DFT results

We ran HSE on a (11-20)-oriented surface of tungsten molybdenum germanide (WMoGe2) in P-6m2 (11.1 Å film) (remark: doubtful: it includes the strain energy of another functional's geometry) and found that its surface energy γ is 2.3 J m⁻².